{"compound": "copper indium disulfide (CuInS2)", "space_group": "Pna2_1", "system": "(010) slab, 11.6 Å slab", "measured": "CuInS2 (I-42d): ionisation energy = 5.05 eV", "method": "r2SCAN", "E_vac − E_VBM [eV]": 5.19}
{"compound": "Sc2Rh5ZnB2", "space_group": "P4/mbm", "system": "Ga substituting for B, 1 in 8", "method": "PBEsol", "density of states within about 0.4 eV of the Fermi energy [states/eV per atom]": 0.375}
{"compound": "Te2Y(100) slab", "space_group": "P4/nmm", "system": "15.3 Å slab", "method": "HSE06", "calculated energy gap [eV]": 0.00}
{"compound": "Be2HgSeTe3Zn", "space_group": "Pmm2", "method": "PBEsol+D3(BJ)", "remark": "doubtful: it includes the strain energy of another functional's geometry", "Hg3ZnSeTe3–Be3ZnSeTe3 mixing energy (Pmm2 endmembers as reference) [meV atom⁻¹]": 20.76}
{"compound": "BiLa3Se2", "space_group": "P-3m1", "method": "HSE03", "density of states within about 0.4 eV of the Fermi energy [states/eV per atom]": 0.422}
{"compound": "As8Ca4CuMn5Ni2", "space_group": "Fmm2", "method": "r2SCAN", "magnetic moment per atom [μB per atom]": 1.00}
{"compound": "Pt5Rh(100) slab", "space_group": "Cmmm", "system": "5.8 Å slab", "method": "HSE06", "remark": "doubtful", "density of states within about 0.2 eV of the Fermi energy [states/eV per atom]": 0.931}
{"compound": "Co2FeGa", "space_group": "Fm-3m", "system": "Ga-site Ge (Ge_Ga), 1 out of 8", "method": "BEEF-vdW", "density of states within about 0.4 eV of the Fermi energy [states/eV per atom]": 0.453, "spin polarization near the Fermi level [%]": -10.78, "total magnetization of the cell [μ_B]": 40.98, "maximum site-projected spin moment [μ_B]": 2.779}